{"compound": "PbSnSeS", "space_group": "Cm", "method": "vdW-DF3-opt2", "sliding energy barrier [meV/Å^2]": 3.64}
{"compound": "TiTa₂C₃", "space_group": "P3̄m1", "method": "r2SCAN", "D_calc [g/cm^3]": 11.42, "E_hull (compound itself excluded from the hull) [meV per atom]": 22, "cohesion energy [eV per atom]": 8.07, "DOS(EF) [per eV per atom]": 0.29}
{"compound": "TiPd₄Zn₃", "space_group": "P2₁", "method": "r2SCAN", "rigidity modulus [GPa]": 53, "elastic modulus (E) [GPa]": 143}
{"compound": "Mg₄VO₅", "space_group": "I4/m", "system": "neutral vanadium vacancy (Vac_V), V-rich", "method": "r2SCAN+U", "E_form [eV]": 1.06}
{"compound": "Li₂Zn₃S₄", "space_group": "P4̄2m", "method": "r2SCAN", "volume [Å^3/atom]": 18.2}
{"compound": "SmNi₃Ge₃(116) slab", "space_group": "I4/mmm", "method": "RPBE", "RPBE adsorption energy of CO [eV]": -1.35, "RPBE adsorption energy difference ΔE_O − ΔE_CO [eV]": 1.11}
{"compound": "Ba₂Pr₂Bi₃", "space_group": "R3̄m", "method": "r2SCAN+rVV10", "remark": "4f moments left out; the magnetic order is undecided", "site magnetic moment (max.) [Bohr magnetons]": 0.06, "saturation magnetization [T]": 0.04, "magnitude of the spin polarisation of the Fermi-level density of states [%]": 45}
{"compound": "PrNiSb", "space_group": "F4̄3m", "method": "HSE06", "remark": "4f levels left out", "calculated lowest direct bandgap [eV]": 1.55, "calculated band gap with SOC [eV]": 0.53}
{"compound": "LiScRuTe", "space_group": "F-43m", "method": "r2SCAN", "volume [Å^3/atom]": 16.3}
{"compound": "Sc₄Hf₃WN₈", "space_group": "R3̄m", "method": "PBEsol", "volume [Å^3/atom]": 11.0}
{"compound": "CaRuAl₂", "space_group": "Cmcm", "method": "r2SCAN", "D_calc [g/cm^3]": 4.05, "E_hull (compound itself excluded from the hull) [meV per atom]": 141, "cohesion energy [eV per atom]": 4.33, "DOS(EF) [per eV per atom]": 0.62}
{"compound": "anti-Ruddlesden-Popper Ca4Sb2O", "space_group": "I4/mmm", "method": "r2SCAN+rVV10", "rigidity modulus [GPa]": 38, "elastic modulus (E) [GPa]": 93}
{"compound": "Li₃Zn₄AsS₈", "space_group": "P4̄", "method": "r2SCAN", "calculated band gap Eg [eV]": 1.06}
{"compound": "LiTl₅Sr₉O₁₂", "space_group": "P31m", "method": "r2SCAN+rVV10", "D_calc [g/cm^3]": 6.63, "cohesion energy [eV per atom]": 4.73}
{"compound": "Co16Si15P", "space_group": "R3", "method": "r2SCAN", "magnetization M [μ_B/atom]": 0.00}
{"compound": "rock-salt YN", "space_group": "Fm-3m", "system": "interstitial H", "method": "the study of a defect (r2SCAN, against HSE06's band edges)", "defect formation enthalpy at mid-gap EF under the growth conditions most favourable to the defect [eV]": 0.52}
{"compound": "AlVN₂", "space_group": "P6₃/mmc", "method": "r2SCAN", "compression modulus [GPa]": 311}
{"compound": "Hf₃ZrC₃N", "space_group": "Pm3̄m", "method": "r2SCAN", "rigidity modulus [GPa]": 201, "elastic modulus (E) [GPa]": 476}
{"compound": "15R-SiC", "space_group": "R3m", "experimental value": "SiC (α, P63mc): hole mass = 1 m_e (weighted average)", "method": "r2SCAN", "energy separation to the next conduction band at the CBM [eV]": 0.64, "closest approach in energy of the top valence band to the next lower band around the VBM [eV]": 0.00, "effective hole mass mh* along the direction of smallest mass [m₀]": 1.04, "effective hole mass mh* along the direction of largest mass [m₀]": 1.55, "depth of the highest opposite-spin valence state below the valence band maximum [eV]": 0.00, "VB1–VB2 splitting at the VBM [eV]": 0.00}
{"compound": "Ca₄(CN₂)N₂(001) slab", "space_group": "Pnma", "method": "r2SCAN+rVV10", "surface energy [J/m^2]": 0.98}
{"compound": "AgCu3O4", "space_group": "P2/m", "system": "(001) surface", "method": "r2SCAN", "surface energy [J/m^2]": 0.41}
{"compound": "Cs₃VMo₂(SO₄)₆", "space_group": "P3̄", "method": "r2SCAN+U", "remark": "the magnetic order is undecided", "magnetization M [μ_B/atom]": 0.22}
{"compound": "Ta₃Sb", "space_group": "P4/nmm", "method": "r2SCAN", "rigidity modulus [GPa]": 37, "elastic modulus (E) [GPa]": 93}
{"compound": "Co₂SbAs(101̄1) slab", "space_group": "P6̄m2", "method": "RPBE", "RPBE ΔE_ads(*H) [eV]": 0.05}
{"compound": "Rb₈PdI₆(210) slab", "space_group": "Pm3̄m", "method": "r2SCAN+rVV10", "remark": "perhaps lowered by a distortion", "surface energy [J/m^2]": 0.25}
{"compound": "LiCd2AlS4", "space_group": "P21", "method": "r2SCAN+rVV10", "volume [Å^3/atom]": 22.1}
{"compound": "LaNbO₃", "space_group": "Pnma", "system": "spin polarization neglected", "method": "r2SCAN", "E_form [eV per atom]": -3.04}
{"compound": "Fe₂₄PoS₄₇", "space_group": "Pm", "method": "r2SCAN", "magnetization M [μ_B/atom]": 0.00}
{"compound": "Tl2HgCdInTa3O14", "space_group": "P-1", "method": "a fit to the RPA's screening (on r2SCAN's bands)", "screening wavenumber [Å⁻¹]": 1.37}
{"compound": "pyrochlore Lu₂V₂O₇", "method": "r2SCAN+U", "D_calc [g/cm^3]": 7.71, "E_hull (compound itself excluded from the hull) [meV per atom]": 35}
{"compound": "Hf₅NiSb₃", "space_group": "P6₃/mcm", "method": "r2SCAN", "compression modulus [GPa]": 131}
{"compound": "BeSiO3", "space_group": "R-3c", "method": "HSE06", "magnetization M [μ_B/atom]": 0.00}